Calculated properties

- amorphous phase of Si2N2O, reaction Si-O + HF → Si-F + H-O of one molecule with one Si-O bond, for one representative 1.61 Å Si–O bond, attacked Si coordinated by 3 O and 1 N, leaving O by 2 Si, Si–O–Si angle 122°: PBE0-D3(BJ) on r2SCAN+rVV10 geometries (remark: the same calculation in r2SCAN+rVV10 missed its lab check on reaction energies; a learned potential made the glass; the attacked bond doesn't fully break) energy of reaction from the separated gas molecule and glass, negative when energetically favored 1.02 eV
- amorphous SiO2 with one OH group per six Si atoms (Si36O75H6 model), reaction Si-O + HCl → Si-Cl + H-O of one molecule with one Si-O bond, lowest obtained in a survey of bonds of the same type: PBE0-D3(BJ) on r2SCAN+rVV10 geometries (remark: the same calculation in r2SCAN+rVV10 missed its lab check on reaction energies; the glass is a bond-switching model) energy of reaction from the separated gas molecule and glass, negative when energetically favored -0.21 eV
- bare Ru(0001), reaction HfCp(NMe2)3 → Hf(C5H5)(NMe2)2* + NMe2* (HfCp(NMe2)3 = (cyclopentadienyl)tris(dimethylamido)hafnium) at a full inhibitor layer of diethyl sulfide (bound by Et2S → C2H5S* + C2H5*; 2.5 per nm²), 1.57 nm² cell: r2SCAN+rVV10 (remark: not checked against measurements; the inhibitors move aside, over an unknown barrier) adsorbed-product state energy with respect to the isolated reactants 1.38 eV
- CH3CH(CH2)OH* → CH3C(CH2)OH* + H* on Ir(111): rev-vdW-DF2 (remark: not checked against measurements) reaction energy E_rxn, non-interacting separate adsorbates -0.29 eV
- the reaction HCl* + O* → OH* + Cl* on Si-terminated TaSi2(10-12): RPBE//rev-vdW-DF2 (remark: not checked against measurements; the surface itself rearranges) reaction energy E_rxn, non-interacting separate adsorbates -0.59 eV
- the reaction Mo(Cp)* + O* → Mo* + cyclo[CH(O)CHCHCHCH]* on Mo(321): rev-vdW-DF2 (remark: this method puts whole depositions too far uphill) reaction energy E_rxn, non-interacting separate adsorbates 1.71 eV
- amorphous HfO2 with 6.7 OH/nm², reaction [C11H19O2]* + HfCl4 → Cl* + [C11H19O2]HfCl3* at a full inhibitor layer of 2,2,6,6-tetramethyl-3,5-heptanedione (enol) (bound by Hthd + OH* → C11H19O2* + H2O; 1.7 per nm²), slab cell with a surface area of 1.19 nm²: r2SCAN+rVV10 (remark: not checked against measurements; in the adsorbed product the ligand only bridges to the surface; one patch of a glass that a learned potential made) adsorbed-product state energy with respect to the isolated reactants -1.13 eV
- *SiCl3N(CH3)2 → *SiCl2N(CH3)2 + *Cl on the Co/Si-terminated CoSi2(110) facet: optB88-vdW//rev-vdW-DF2 (remark: not checked against measurements) reaction energy E_rxn, non-interacting separate adsorbates -0.88 eV
- elementary step SiCl2N(C(CH3)(NCH3))(CH3)* → SiCl2* + Me-amd* over Ni-terminated δ-Ni2Si(100) in the b < a < c setting, Me-amd: N,N'-dimethylacetamidinate: rev-vdW-DF2 (remark: not checked against measurements) reaction energy E_rxn, non-interacting separate adsorbates 0.14 eV
- NH2/NH-terminated amorphous Si3N4 (4.3 NH2/nm², 4.3 NH/nm²), reaction N-H* + Ru(EtCp)2 → N-Ru(EtCp)* + EtCpH (Ru(EtCp)2 = bis(ethylcyclopentadienyl)ruthenium) at a full inhibitor layer of pivalic acid (bound by tBuCOOH + NH2* → C5H9O2* + NH3; 3.4 per nm²), less one molecule per cell,, slab cell with a surface area of 1.16 nm²: r2SCAN+rVV10 (remark: not checked against measurements; its edge-sharing tetrahedra may be unusually reactive; one patch of a glass that a learned potential made; the slab has a lower form) adsorbed-product state energy with respect to the isolated reactants 2.68 eV, reaction energy from the separated reactants to the separated products 2.34 eV
- clean Si(001)-2×1, reaction SbH3(g) → SbH2* + H* (dissociative adsorption) at neighbouring atoms of two dimers in one row (bare Si and bare Si), 2.36 nm² cell: rev-vdW-DF2//r2SCAN+rVV10 (remark: not checked against measurements; a state with two lone dangling bonds may have a lower, spin-polarized form) energy of reaction, from isolated reactants to product -2.11 eV
- amorphous Al2O3 with 7.2 OH/nm², reaction O-H* + MoOCl4 → O-MoOCl3* + HCl at a full inhibitor layer of bis(dimethylamino)dimethylsilane (bound by SiMe2(NMe2)2 + H* → SiC4H12N* + C2H7N; 1.8 per nm²), less one molecule per cell,, slab cell with a surface area of 1.11 nm²: r2SCAN+rVV10 (remark: not checked against measurements; one patch of a glass that a learned potential made; other bonds change too; the slab has a lower form) adsorbed-product state energy with respect to the isolated reactants -1.80 eV, reaction energy from the separated reactants to the separated products -1.29 eV